Computed values

LaScGe₂Si₂ in P2; PET-OMAD-S (machine-learned potential) (remark: doubtful: the cell and its end members may not have kept one structure); enthalpy of mixing ΔH_mix from the I-4m2 end members LaGeSi and ScGeSi: 49.69 meV per atom